First-principles data

r2SCAN run on monoclinic HfTa3N6 (P21/m) finished: B0 = 328 GPa
HSE06 run on cubic Mg3ZnSe4 (P-43m) finished: theoretical band gap Eg = 3.25 eV